| Crystal | System | Theory | Remark | Result |
|---|---|---|---|---|
| reaction W(N(CH3)2)* → W(CH3NCH2)* + H* on W(110) | - | RPBE//rev-vdW-DF2 | this method puts whole depositions too far uphill | reaction energy (each species adsorbed separately) -0.56 eV |
| O–Si bond scission in adsorbed SiO on Mo(110) with an O precoverage of 10.7 × 10^14 cm⁻² | surface cell area 1.12 nm² | RPBE//rev-vdW-DF2 | not checked against measurements; the layer has a lower arrangement that the search missed | reaction energy (each species adsorbed separately) -0.38 eV |
| amorphous MgSiO3 | reaction Mg-O + H2O → Mg-OH + H-O of one molecule with one Mg-O bond, lowest found in a search over such bonds | r2SCAN on r2SCAN+rVV10 geometries | the same calculation in r2SCAN+rVV10 missed its lab check on reaction energies; a learned potential made the glass; the search is unsure in glasses with a metal; the attacked bond doesn't fully break | reaction energy (from the free gas and the empty glass, negative if favourable) -0.93 eV |
| amorphous HfO2 film surface with an areal OH density of 6.7/nm² | reaction [C5H7O2]* + Ru(tmm)(CO)3 → [C5H7O2]Ru(tmm)(CO)2* + CO (Ru(tmm)(CO)3 = tricarbonyl(trimethylenemethane)ruthenium) at a full inhibitor layer of acetylacetone (enol) (bound by Hacac + OH* → C5H7O2* + H2O; 3.3 per nm²), less one molecule per cell,, 1.19 nm² supercell | r2SCAN+rVV10 | not checked against measurements; one patch of a glass that a learned potential made | reaction energy (from the separated reactants to the adsorbed products) 0.83 eV; reaction energy (from the separated reactants to the separated products) 0.98 eV |
| AlClI* → AlCl* + I* on Al/Ir-terminated IrAl(110) | - | rev-vdW-DF2 | this method puts whole depositions too far uphill | reaction energy (each species adsorbed separately) -0.50 eV |
| elementary step MoCl5* + * → MoCl4* + Cl* on Mo3Si(110) with Si termination | - | RPBE//rev-vdW-DF2 | this method puts whole depositions too far uphill | reaction energy (each species adsorbed separately) -0.31 eV |
| C2H6(a) → 2 CH3(a) over Cu(111) | - | r2SCAN+rVV10//rev-vdW-DF2 | not checked against measurements | reaction energy (each species adsorbed separately) 0.77 eV |
| formation of cyclo[CH2CH2CHCHCH]* and H* from cyclo[CH2CH2CH2CHCH]* on the Si termination of PtSi(011) (lattice constants b < a < c) | - | rev-vdW-DF2 | not checked against measurements | reaction energy (each species adsorbed separately) -0.07 eV |